DFT results

Q: What does B2GP-PLYP-D3(BJ)//ωB97X-D3(BJ) give for the gas-phase dissociative ionization e⁻ + CrCp(CO)2(NO) → CrCp(CO)2⁺ + NO + 2 e⁻ (remark: not checked against measurements; the double hybrid and the other functionals disagree)?
A: The thermodynamic energy threshold E_thr at 0 K is 10.85 eV.